Calculated properties

When amorphous ZrO<sub>2</sub> covered by crystalline Mo<sub>3</sub>YN<sub>4</sub>, interfacial oxygen 4.5 nm⁻² is calculated with r2SCAN (remark: a learned potential made the glass; this method failed its lab check), the WF_eff is 4.458 eV. When amorphous HfO<sub>2</sub> covered by largely disordered Au<sub>3</sub>Lu, interfacial oxygen 4.5 nm⁻² is calculated with r2SCAN (remark: a learned potential made the glass; this method failed its lab check), the WF_eff is 4.764 eV.